Computed values

Calculations on strontium gallium phosphide (Sr3Ga2P4) (C2/c, #15) (temperature: 300, mass of: Sr, mass: 40.1) with Boltzmann equation in r2SCAN, with Sr's mass set to 40.1 yield a κl,avg (300 K, BTE, r2SCAN, mass of one element modified) of 2.82 W/(m K), a r2SCAN Boltzmann-transport lattice thermal conductivity κl along the best-conducting direction at room temperature after mass substitution on one element of 3.06 W/(m K), a lattice thermal conductivity along the least conductive direction at room temperature (BTE, r2SCAN, one element's atomic mass modified) of 2.35 W/(m K), a lattice thermal conductivity anisotropy κ_max/κ_min at room temperature with one element's mass changed (BTE, r2SCAN) of 1.30, a direction-averaged κL at room temperature without isotope scattering (r2SCAN phonon BTE, modified atomic mass for one element) of 2.83 W/(m K) and a mean phonon Γ/ω at room temperature (r2SCAN BTE, atomic mass of one species altered) of 1.73 %.
Calculations on calcium niobium oxide (Ca3Nb2O8) (I4_1/a, #88) with r2SCAN yield a high-frequency relative permittivity of 4.09, a lowest optical phonon frequency at Γ of 91 cm^-1 and an ω_max(Γ) with LO–TO splitting of 829 cm^-1.
With r2SCAN, we obtain for α-Al2O3 (temperature: 900) a LTC in the direction of easiest heat flow at 900 K from the phonon Boltzmann equation at the r2SCAN level of 10.80 W/(m K), an isotopically pure average lattice thermal conductivity at 900 K (r2SCAN, BTE) of 10.41 W/(m K), a r2SCAN BTE 4ph share of heat-carrying phonon scattering at T = 900 K of 10.5 %, a Λ at κ_cum/κL = 0.5 (r2SCAN phonon BTE, 900 K) of 9.1 nm, an a-axis lattice thermal conductivity at 900 K (r2SCAN, phonon BTE) of 10.21 W/(m K) and a phonon thermal conductivity along b at 900 K from r²SCAN Boltzmann transport calculations of 10.21 W/(m K).
With Boltzmann equation in r2SCAN, we obtain for chalcopyrite ZnGeP2 an off-diagonal share of the lattice thermal conductivity at room temperature from r2SCAN Boltzmann transport of 1.00 %, a κL,max/κL,min at room temperature (r2SCAN, BTE) of 1.00, a lattice thermal conductivity along the least conductive direction at room temperature (BTE, r2SCAN) of 41.42 W/(m K), an average phonon broadening relative to mode frequency at room temperature from the BTE with the r2SCAN functional of 0.70 % and a directionally averaged lattice contribution to the thermal conductivity at room temperature (DFT, r2SCAN) of 41.47 W/(m K). Measurements on it find a thermal conductivity of 0.35 W/(cm K) (chalcopyrite, single crystal).
Calculations on NdHfSbO6 (P312) with HSE06 yield a crystal density of 7.12 g/cc and an E_hull (compound itself excluded from the hull) of 39 meV atom⁻¹.
Calculations on ordered Mg0.5Zn0.5Se0.5S0.5 (P3m1, #156) with r2SCAN+rVV10 yield a G of 23 GPa and a modulus of elasticity of 61 GPa.
Calculations on Ca4OF6 (P4_2/nmc, #137) (temperature: 300, mass of: Ca, mass: 137.3) with Boltzmann equation in r2SCAN, with Ca's mass set to 137.3 yield a relative coherence contribution to the lattice thermal conductivity at room temperature (BTE, r2SCAN, one element's mass changed) of 9.84 %, a Γ_4ph/Γ_total of heat-carrying phonons at room temperature (r2SCAN, BTE, mass of one element changed) of 6.9 %, a κ-weighted median phonon MFP at room temperature with mass substitution on one element (Boltzmann transport, r2SCAN meta-GGA) of 39.9 nm, a lattice thermal conductivity along the a axis at room temperature from the Boltzmann transport equation in r2SCAN with the atomic mass of one element changed of 4.51 W/(m K), a κl,b (300 K, BTE, r2SCAN, mass substitution on one element) of 4.51 W/(m K) and a phonon thermal conductivity in the c direction at room temperature from the BTE with r2SCAN force constants and one element assigned a different mass of 4.35 W/(m K).
Calculations on La3Ni2Ge2 (Immm) with r2SCAN, with independent particles yield a k (film, λ = 365 nm) of 2.19 and a film refractive index at 365 nm of 2.24.
With G₀W₀@HSE06, we obtain for barium tin phosphide (BaSn2P2) (R-3m, #166) (start: HSE06) a lowest direct HSE06+G0W0 bandgap of 0.30 eV and a difference between the lowest direct and fundamental band gaps (E_dir − Eg) from G₀W₀ on top of HSE06 of 0.00 eV.
With the Bethe-Salpeter equation for an X-ray absorption spectrum (on r2SCAN's bands), we obtain for ordered Mg0.5Cd0.5SnP2 (I-4, #82) a BSE absorption cross-section at the first P K-edge peak of 0.25 Mb.
With r2SCAN, we obtain for scheelite-type HoVO4 a crystal density of 6.68 g/cc and an E_hull (compound itself excluded from the hull) of 22 meV atom⁻¹.
Calculations on the (010) surface of MnSiO3 (C2/c) with r2SCAN+U yield a γ_surf of 0.9 J m⁻².
Calculations on BaIn5 intermetallic (P6/mmm, #191) with anisotropic Eliashberg theory in PBEsol yield an anisotropic Eliashberg Tc of 3.6 K.
With r2SCAN's bands fitted to HSE06's (with spin-orbit coupling), we obtain for zinc gallium sulfide (ZnGa2S4) (P-42m, #111) an electronic band gap used (HSE06 hybrid functional, spin-orbit effects included) of 3.14 eV.
Calculations on rhombohedral BiFeO3 (start: r²SCAN) with G₀W₀@r2SCAN yield an Eg (G0W0/r2SCAN) of 2.81 eV, a smallest direct QP gap between same-spin bands from single-shot GW on r2SCAN of 2.90 eV, an energy separation between spin-up and spin-down conduction band edges from one-shot GW on r2SCAN of 0.00 eV and an exchange splitting of the valence band maximum from G₀W₀ on top of r²SCAN of 0.00 eV.
Calculations on LaBiO2I2 (Pmma, #51) with r2SCAN yield an electronic contribution to the dielectric constant from r2SCAN of 5.32.